Computed values

formula, space group, case, method, remark, result
orthorhombic Pca2₁ ZrO₂, -, "biaxially strained (-3%) (101) film, monodomain state, direction 1 the long axis and direction 3 the polar axis, with P measured from fluorite", r2SCAN, not checked against measurements, C44 94 GPa; C55 92 GPa; C66 139 GPa
gas-phase ion-pair formation e⁻ + PtMe → Pt⁻ + CH3⁺ + e⁻, -, -, PBE0-D3(BJ)//ωB97X-D3(BJ), not checked against measurements, "Eth (thermochemical, 0 K) 11.06 eV"
MgO(100) (clean surface), -, "surface Mg atom (bonded to H and 5 O; level with the adsorbate-free surface's top heavy atom; one of 2 alike) beside intact adsorbed SiH3(NiPr2), adsorbed at a surface density of 0.71 × 10¹⁴ per cm²", r2SCAN ΔSCF on r2SCAN+rVV10 geometries, "its lab check passed, but had no case like this", Mg 2p3/2 BE shift from the substrate signal 0.45 eV; initial-state contribution to the Mg 2p3/2 core-level shift relative to the substrate peak 0.38 eV; final-state contribution to the Mg 2p3/2 core-level shift relative to the substrate peak 0.07 eV
gaseous In(NEtMe), -, -, ωB97M-V//PBE0-D3(BJ), -, ground-state spin multiplicity 1
amorphous InGaZnO₄ (a-InGaZnO₄), -, "Ga atom (bonded to 4 O; 2.33 Å from the defect) at interstitial H (charge +1; as a hydroxyl; nearest metals Ga at 2.3 Å, Zn at 2.5 Å, Zn at 2.5 Å, In at 2.6 Å and Zn at 2.7 Å)", r2SCAN, such values missed their lab check; a learned potential made the glass, ⁷¹Ga quadrupole coupling C_Q (eQV_zz/h) 13.4 MHz; EFG asymmetry parameter η 0.84
Cl in place of one Mo atom 2.4 Å below the Si-terminated hexagonal MoSi2(10-11) surface, -, Cl relaxes off the site, rev-vdW-DF2, "this method missed its lab check on pure metals; metastable, as a structure with a displaced host atom lies over 1 eV lower; reference state: a host atom moved far off its site", "solute segregation energy (zero at the corresponding site 4.6 Å deep, negative where this site is more stable) 0.03 eV"
"Pca2₁ HfO₂ with 3.12% Ca on cation sites, compensated by vacancies on 1.56% of O sites", -, "(111) film, -3% biaxial strain, Hf₃₁CaO₆₃ SQS cell, homogeneous polarization switching via Pbcm with O crossing the cation planes", r2SCAN+rVV10, this method missed its lab check; real films switch at far lower fields, "Ec (intrinsic, max. path slope, forward) 16.8 MV/cm; intrinsic coercive field from max. dE/dP along the path, backward switching 20.4 MV/cm"
disilicon dinitride oxide (Si₂ON₂), "Cmc2₁, No. 36", Cu at the Si position, DD-RSH-CAM, less sure for a partly filled d or f shell; a charge may not be stable; the host's gap may be too wide; this method missed its lab check, (2−/3−) level relative to the valence band maximum 7.91 eV; (2−/3−) level's depth below the conduction band minimum 0.20 eV
germanium (Ge), -, "substitutional Cd atom, q = -2, defect density 1×10²⁰ cm⁻³, without phonon-carrier scattering", r2SCAN + T-matrix and Boltzmann transport, this method missed its lab check on dopants that give free carriers, phonon thermal conductivity at 200 K 51.1 W/m·K; phonon thermal conductivity at 400 K 28.5 W/m·K; phonon thermal conductivity at 600 K 19.9 W/m·K
a-In–Ga–Zn–O with cation ratio In:Ga:Zn = 3:1:1, -, "O atom (bonded to 2 In and 2 Zn; 3.07 Å from the defect) at interstitial H (charge +1; as a hydroxyl; nearest metals In at 2.5 Å, Zn at 2.6 Å, In at 2.8 Å, In at 2.8 Å and Zn at 2.8 Å)", r2SCAN, "not checked against measurements; a learned potential made the glass; includes a lasting rearrangement of the glass; without the cell's charged background, about 0.2 eV higher per unit of positive charge; with the core hole its sign may differ", "initial-state O 1s core-level binding energy shift relative to the O average in the defect-free film 0.03 eV; O 1s binding energy shift in the initial-state approximation, relative to the same atom without the defect -0.28 eV"
"ZrO₂ (polar orthorhombic, No. 29) doped with Ga and Nb on 3.12% and 3.12% of the cation sites respectively", -, "unstressed, one Zr₃₀GaNbO₆₄ SQS, uniform polarization inversion, polar → tetragonal → reversed polar", r2SCAN+rVV10, not checked against measurements, "energy barrier for polarization reversal 27.3 meV per formula unit; energy of the switched state relative to the initial state, with the dopant sites unchanged 0.0 meV per formula unit; half of the polarisation reversal 2P_s along the c-axis 51.2 μC/cm²"
a-InZnO (In:Zn = 1:1), -, "In atom (neighbours O at 2.06, 2.16, 2.27 and 2.36 Å; H at 1.83 and 2.04 Å; nearest metal Zn at 3.38 Å; 1.83 Å from the defect) at an O vacancy holding two H (charge 0; as two H on metals; the missing O was bonded to 4 In; nearest metals In at 2.1 Å, In at 2.1 Å, In at 2.3 Å, In at 2.5 Å and In at 3.5 Å)", r2SCAN, "such values missed their lab check, which had only other elements; a learned potential made the glass; includes a lasting rearrangement of the glass", ¹¹⁵In quadrupole coupling C_Q (eQV_zz/h) -293 MHz; EFG asymmetry parameter η 0.58
"Fe single atom on pristine 1H-phase WS₂ monolayer, free-standing", -, at the saddle point for penetration through the sheet, r2SCAN+rVV10, -, atom-to-midplane distance of the sheet 0.00 Å; Bader partial charge of iron 0.48 e; Fe magnetic moment (Hirshfeld) 1.70 Bohr magnetons; net spin magnetization 2 Bohr magnetons; shortest Fe–W interatomic distance 2.23 Å; shortest Fe–S interatomic distance 2.38 Å
an isolated pair of neutral He and Zr atoms, -, "lowest electronic state found, relative to the separate atoms", scalar-relativistic Hartree-Fock, not checked against measurements, interatomic potential at 0.3 Å 728.2 eV; interatomic potential at 0.35 Å 526.2 eV; interatomic potential at 0.4 Å 386.3 eV; interatomic potential at 0.45 Å 286.3 eV; interatomic potential at 0.5 Å 214.3 eV; interatomic potential at 0.6 Å 124.9 eV
Ru(PF₂)₂ on Ru(0001), -, -, r2SCAN+rVV10//rev-vdW-DF2, the same calculation in rev-vdW-DF2 missed its lab check, "formation energy taking Ru(s), HF(g), PH₃(g) and H₂(g) as the reference states -4.98 eV"
gaseous SbH2(NHMe)⁻, -, "doublet, anion of: dihydrido(methylamido)antimony", ωB97X-D3(BJ), the ion is at best metastable, minimum Sb–H distance between central atom and ligand 1.723 Å; center-to-ligand d_max(Sb–H) 1.809 Å; Sb–N distance 2.265 Å; ∠H–Sb–H 85 degrees; smallest H–Sb–N valence angle 81 degrees; largest H–Sb–N bond angle 135 degrees
gaseous HfOF, -, name: fluorooxohafnium, ωB97M-V without VV10//ωB97X-D3(BJ), not checked against measurements, electronic contribution to the mean static polarizability 10.4 Å3
amorphous Al2SiO5, -, "reaction Si-O + NH3 → Si-NH2 + H-O of one molecule with one Si-O bond, at one 1.57 Å bond picked as typical, with the attacked Si bonded to 4 O, and the leaving O to 1 Si and 1 Al at an angle of 162° to the bond", transition-state theory on r2SCAN+rVV10, not checked against measurements; a learned potential made the glass; other bonds change too; the search is unsure in glasses with a metal; the attacked bond doesn't fully break; no tunnelling or back reaction, "log₁₀ k_eff (effective rate per bond in s⁻¹, equilibrium with 1 bar gas, 400 °C) -15.1; log₁₀ k_eff (effective rate per bond in s⁻¹, equilibrium with 1 bar gas, 900 °C) -4.3"
one W atom on free-standing monolayer 1H-WSe2 with a vacancy of one W and three of its Se neighbours (cut from the upper face), -, -, r2SCAN+rVV10, not checked against measurements; leaving the opening costs more, penetration barrier through the sheet from the most stable site 1.41 eV
amorphous In-Ga-Zn oxide (In:Ga:Zn = 4:2:3), -, "In atom (neighbours O at 2.07, 2.08, 2.11, 2.12 and 2.25 Å; nearest metal Zn at 3.04 Å), defect-free, quenched sample 4", LAK ΔSCF on r2SCAN geometries, not checked against measurements; a learned potential made the glass, In 3d core-level binding energy shift relative to the In average in the defect-free film -0.03 eV
"Pca2₁ ZrO₂ with 3.12% Sr on cation sites, compensated by vacancies on 1.56% of O sites", -, "ε = +1% (biaxial), (111) film, Zr₃₁SrO₆₃ SQS supercell, uniform P reversal, spacer and polar layers trading places", r2SCAN+rVV10, not checked against measurements, "energy barrier for polarization reversal 40.3 meV per formula unit; energy of the switched state relative to the initial state, with the dopant sites unchanged 16.9 meV per formula unit; half of the polarisation reversal 2P_s along the c-axis 46.8 μC/cm²; out-of-plane Ps 26.9 μC/cm²"
monoclinic hafnium dioxide, "P2₁/c, No. 14", "vacancy-F pair (Va(O)–F(O)), O sites with 3 Hf ligands, mean bond length 2.08 Å, and 3 Hf ligands, mean bond length 2.08 Å, net spin moment 1 μB when the charge is +2 and 0 μB when it is +1, metastable geometry at charge +1", HSE06, the pair isn't bound at some charges, (2+/+) level relative to the valence band maximum 3.94 eV; (2+/+) level's depth below the conduction band minimum 1.78 eV
"SrTiO₃ (perovskite, 4 f.u. cell, 1 La in place of Sr, 1 Al in place of Ti)", -, "lowest arrangement found, (001) film clamped to the lattice of SrMoO3, space group P1, pseudocubic axes a ≤ b, single domain at 0 K and fixed strain", r2SCAN+rVV10 with PBEsol's Born charges and ε∞, "this method missed its lab check; for one orientation of the dopants; the cell is polar, so this may be a frozen ferroelectric's response; omits the quantum motion that keeps real SrTiO3 non-polar", Tr(ε_static)/3 91.4; out-of-plane static dielectric constant 48.0; total (electronic + ionic) dielectric constant along a 113; b-axis static dielectric constant 113; static permittivity εc 48.0
tetragonal (P42/nmc) ZrO2 with Ga on 12.5% of the cation sites and compensating vacancies on 3.12% of the O sites, -, "clamped to the polar phase's (111) plane at +2% biaxial strain, in its own lowest orientation, one quasi-random Zr28Ga4O62 cell", r2SCAN+rVV10, "the tetragonal cell is distorted, and is tetragonal only on average", crystal density 5.831 g/cm³; effective polar phonon frequency ω_eff 259 cm^-1